We ran DFT (PBEsol) on one adsorbed Os atom at a B-type step (triangular, {111}-like step face) on Os(0001) and found that its energy at the step's foot relative to the terrace is -0.828 eV.